Computed values

Task: estimate the r2SCAN result for Ru₂Ni₂Cu₃ in R3m, No. 160 (remark: without LO-TO splitting).
Answer: highest optical phonon frequency at Γ 269 1/cm

Q: What does PBEsol give for CuGe2P3 in Cc (remark: without LO-TO splitting)?
A: The highest optical phonon frequency at Γ is 391 1/cm.

Q: What does PBEsol give for VZrCN in R3̄m, No. 166 (remark: without LO-TO splitting)?
A: The highest optical phonon frequency at Γ is 647 1/cm.

Q: What does PBEsol give for YZrZn2 in Fm-3m (remark: without LO-TO splitting)?
A: The highest optical phonon frequency at Γ is 192 1/cm.

Task: estimate the EAM (force field) result for Ta3W4Mo in P4/mmm (remark: without LO-TO splitting).
Answer: highest optical phonon frequency at Γ 201 1/cm

Q: What does MEAM (force field) give for Fe₃CoNi₃ in R3m, No. 160 (remark: without LO-TO splitting)?
A: The highest optical phonon frequency at Γ is 280 1/cm.

Task: estimate the PBEsol result for FeCo₂Ni in P4mm, No. 99 (remark: without LO-TO splitting).
Answer: highest optical phonon frequency at Γ 299 1/cm

Task: estimate the MACE-MPA-0 (machine-learned potential) result for Sc₃RhCo₂ in P4/mmm, No. 123 (remark: without LO-TO splitting).
Answer: highest optical phonon frequency at Γ 259 1/cm

Q: What does PBEsol give for NiCuAl₂ in Fm3̄m, No. 225 (remark: without LO-TO splitting)?
A: The highest optical phonon frequency at Γ is 318 1/cm.

Task: estimate the MACE-MPA-0 (machine-learned potential) result for IrNi₅ in P6̄2m, No. 189 (remark: without LO-TO splitting).
Answer: highest optical phonon frequency at Γ 259 1/cm

Q: What does PBEsol give for BaVF6 in R-3m (remark: without LO-TO splitting)?
A: The highest optical phonon frequency at Γ is 606 1/cm.

Task: estimate the PET-OMat-S (machine-learned potential) result for Pd₈Si₂P in C2/m, No. 12 (remark: without LO-TO splitting).
Answer: highest optical phonon frequency at Γ 367 1/cm

Task: estimate the MACE-MPA-0 (machine-learned potential) result for ScHfRhCo in F-43m (remark: without LO-TO splitting).
Answer: highest optical phonon frequency at Γ 221 1/cm

Q: What does r2SCAN give for TiMn₂Ga₃ in Cmmm, No. 65 (remark: doubtful; without LO-TO splitting)?
A: The highest optical phonon frequency at Γ is 297 1/cm.

Task: estimate the PET-OMat-S (machine-learned potential) result for K2TlVSe4 in I-42m (remark: without LO-TO splitting).
Answer: highest optical phonon frequency at Γ 364 1/cm

Task: estimate the PET-OMat-S (machine-learned potential) result for Sc₂SbBi in Pbcm, No. 57 (remark: without LO-TO splitting).
Answer: highest optical phonon frequency at Γ 254 1/cm

Q: What does PET-OMat-S (machine-learned potential) give for Ta₃In in P4/mmm, No. 123 (remark: without LO-TO splitting)?
A: The highest optical phonon frequency at Γ is 182 1/cm.

Q: What does r2SCAN give for ScMnGe in P4/nmm, No. 129 (remark: doubtful; without LO-TO splitting)?
A: The highest optical phonon frequency at Γ is 250 1/cm.

Q: What does PET-MAD-S 1.6 (machine-learned potential) give for Li2RaGeSe4 in I-42m (remark: without LO-TO splitting)?
A: The highest optical phonon frequency at Γ is 271 1/cm.

Q: What does MEAM (force field) give for Fe₄Co₃ in R3̄m, No. 166 (remark: without LO-TO splitting)?
A: The highest optical phonon frequency at Γ is 292 1/cm.

Q: What does vdW-DF2 give for ZrCoGe in P4/nmm, No. 129 (remark: without LO-TO splitting)?
A: The highest optical phonon frequency at Γ is 249 1/cm.

Q: What does SevenNet-l3i5 (machine-learned potential) give for SrMgTiPt₂ in I4̄m2, No. 119 (remark: without LO-TO splitting)?
A: The highest optical phonon frequency at Γ is 282 1/cm.

Q: What does PBEsol give for Zr₂ZnN in Cmcm, No. 63 (remark: without LO-TO splitting)?
A: The highest optical phonon frequency at Γ is 549 1/cm.

Task: estimate the PBEsol result for Rb2NiH4 in I4/mmm (remark: without LO-TO splitting).
Answer: highest optical phonon frequency at Γ 1841 1/cm